Calculations on beta-lithium iron phosphate with r2SCAN+U yield a maximum phonon frequency of 1149 cm⁻¹, a frequency of the uppermost LO branch as q → 0 of 1148 cm⁻¹, a mean phonon frequency of 463 cm⁻¹, a Θ$_D$ from the first moment of the phonon DOS of 887 K, a largest phonon band gap of 296 cm⁻¹ and a zero-point energy of 86.0 meV atom⁻¹.